RPBE//rev-vdW-DF2 predicts that the reaction CH4* → CH3* + H* on Si-terminated tetragonal MoSi2(112) precovered with 6.5 CH3 per nm² (A = 1.24 nm²) (remark: the layer has a lower arrangement that the search missed; the surface itself rearranges; may include a further rebuilding of the surface) has an energy of the activated complex relative to the reactant in the gas phase of 2.70 eV and a transition-state destabilization relative to the clean surface, both energies referenced to the gas (positive = less stable) of 1.05 eV.
r2SCAN+rVV10 with HSE06 band edges predicts that a Mn atom occupying a Zn lattice site (MnZn) in cubic zinc telluride (remark: this method missed its lab check) has an only thermodynamically stable charge state of 0.00 e.
r2SCAN ΔSCF on r2SCAN+rVV10 geometries gives a C atom (in C4H12O4Ti; bonded to 3 H and O; C-O 1.42 Å) of reacted Ti(OMe)4 (turned into C4H13O5Ti (with OH from the slab, on Si)) on Si(100)-(2×1), with one OH and one H on each dimer, and every OH on the same side of the row (coverage 0.85 per nm²) (remark: not checked against measurements; the surface is metastable, as it has a lower form; other products may be lower) a core-level C 1s binding-energy shift (relative to C bonded to 3 H and O in gaseous Ti(OMe)4) of -1.29 eV, an initial-state part of the C 1s shift (relative to C bonded to 3 H and O in gaseous Ti(OMe)4) of -0.01 eV and a final-state (screening) part of the C 1s shift (relative to C bonded to 3 H and O in gaseous Ti(OMe)4) of -1.28 eV.
r2SCAN meta-GGA predicts that H diffusion along the Σ = 5 symmetrical [001] tilt boundary on the (310) plane in body-centred cubic Mo (remark: this method missed its lab check) has a H_i migration barrier, [001] direction of 0.41 eV and a H_i migration barrier, [1-30] direction of 0.45 eV.
r2SCAN+rVV10 gives an S vacancy near the interface of amorphous Al2O3 on monolayer MoS2 (1.5 Å into the monolayer MoS2 from interface 1, at a site bonded to 3 Mo) (remark: one site in one model; one charge is only metastable; a broken-symmetry spin state; the same calculation in HSE06 missed its lab check) a CTL (-1/-2) referenced to the VBM of single-layer MoS₂ of 1.83 eV.
r2SCAN meta-GGA predicts that BeTe (F-43m) (in shear on (111) along [11-2], other stresses relaxed) has a lowest phonon frequency on a small supercell's q-grid at shear strain γ = 38.5% (zone-center acoustic modes omitted, negative for an unstable mode) of 1.94 THz.
r2SCAN on r2SCAN+rVV10 geometries gives a C atom (bonded to N and 3 C; C-N 1.47 Å, C-C 1.53 Å) of intact adsorbed Mo(NtBu)2(NMe2)2 on bare Ru(0001) (coverage 0.63 per nm²) (remark: partly dissociated, with a bond stretched by over 18%) a ground-state Bader charge of C of 0.43 e, a QTAIM charge of C in the presence of the core hole, including the hole's charge of -0.66 e and a number of electrons gained by the adsorbate on core-hole formation from Bader analysis, which overestimates the charge transfer of 0.68.
r2SCAN+rVV10 on r2SCAN geometries predicts that an extra Co atom in amorphous Ge2As3Se5 (charge -1, Fermi level at mid-gap, mean over cells' lowest sites) (remark: not checked against measurements; a learned potential made the glass; the guest binds to a flaw of the glass in some cells) has a dissolution energy relative to bulk Co of 0.28 eV and a dissolution energy with respect to a free Co atom of -4.61 eV.
r2SCAN+rVV10 predicts that GaN(10-10) + 6.1 F/nm² (adsorbed on the bare surface) (cell area 0.99 nm²) (remark: a rebuilt layer, which a real surface needn't reach) has an E_vac(modified) − E_vac(unmodified), each relative to the potential deep in the slab of 1.25 eV.
optB88-vdW//rev-vdW-DF2 gives the reaction AlH(CH₃)₂* + NiCl₂* → AlH(CH₃)₂Cl* + NiCl* on the Al-terminated Ni₂Al₃(10-11) surface (remark: the same calculation in rev-vdW-DF2 missed its lab check) an activation barrier from reactants adsorbed at infinite separation of 0.35 eV.
HSE06 hybrid DFT gives a Ce atom occupying a Mo lattice site (CeMo) in rhombohedral molybdenum disulfide (remark: not checked against measurements) a zero-phonon energy for electron capture at a centre of charge -1 of 0.98 eV, a relaxation energy E_rel (electron capture, initial charge -1) of 0.03 eV, a free-to-bound emission peak (radiative electron capture, initial q = -1) of 0.95 eV and an emission bandwidth at room temperature for electron capture by a center of charge -1 of 0.09 eV.
r2SCAN-D4/SMD//B3LYP-D4 predicts that the aqueous cleavage of the Ge-Se bond of GeH2(OH)-SeGeH3 (a cluster model of GeSe) by HF (3 further explicit waters, etchant at 1 mol/L, associative path) (remark: this method missed its lab check) has a G_rel of the reactant complex (RC) at 25 °C, with the infinitely separated reactants set to zero of 17.0 kJ/mol, a ΔG(separated reactants → TS1) for Ge-F formation with 2 H transfers at 25 °C of 44.7 kJ/mol, a G_rel of the intermediate (adduct, 25 °C, separated reactants as reference) of 45.0 kJ/mol, a free energy of the second transition state (Ge–Se bond breaking) relative to the isolated reactants at 25 °C of 60.5 kJ/mol and a free energy of the product complex with respect to the isolated reactants at 25 °C of 40.5 kJ/mol.
r2SCAN on r2SCAN+rVV10 geometries predicts that a surface Hf atom (bonded to 5 O, and to Cl of the adsorbate; 1.6 Å below the adsorbate-free surface's top heavy atom) beside intact adsorbed WCl6 on hydroxylated m-HfO₂(-111) with terminal and bridging OH coverages of 2.3 and 2.3 nm⁻² (0.76 nm⁻² coverage) (remark: at best metastable, as a reacted form is lower; a bond of the surface opens) has a ground-state Bader charge of Hf of 2.59 e and a QTAIM charge of Hf in the presence of the core hole, including the hole's charge of 2.72 e.
RPBE on rescaled r2SCAN geometries gives He trapped at a vacancy of Co in CoSi (P213) (He next to 7 Si and 6 Co) (remark: not checked against measurements) a ZPE-uncorrected E_bind(He_i–vacancy) with attraction taken as positive of 3.57 eV and a trapping energy of interstitial helium at the vacancy (positive if trapping is favourable, including r2SCAN zero-point energy) of 3.56 eV.
HSE06 hybrid DFT predicts that the Ta–N complex (TaHf–NO) in ordered Hf₀.₅Zr₀.₅O₂ (Pc, #7) (polar orthorhombic phase, Hf and Zr in alternate (001) planes, charge +1, spin 1/2, on the O site with 2 Hf and 1 Zr at a mean 2.11 Å, about C1 symmetry, nucleus: Hf with 6 O at 2.03 to 2.24 Å and 1 N at 2.25 Å, 2.25 Å from the atom with the most spin) (remark: hardly checked against measurements for such a metal; this charge is never the stable one; the isotropic part lacks core polarization) has a Hf-177 isotropic HFCC of -15.6 MHz and a dipolar ¹⁷⁷Hf hyperfine coupling constant T (A∥ = a_iso + 2T) of -0.59 MHz.
LAK on r2SCAN geometries gives an O atom (bonded to 3 Ga; 3.69 Å from the defect) at an O vacancy (charge 0; the missing O was bonded to 2 Ga and 1 Zn; nearest metals Ga at 1.5 Å, Ga at 1.6 Å, Zn at 2.7 Å, Ga at 3.0 Å and Ga at 3.5 Å) in amorphous In-Ga-Zn-O (In:Ga:Zn = 1:4:1) (remark: such values missed their lab check; a learned potential made the glass) a C_Q(¹⁷O) of 4.95 MHz.